DFT results

intermetallic Fe2PtNi (Pmm2, No. 25) by PET-OMat-S (machine-learned potential) → volume 12.7 Å³ per atom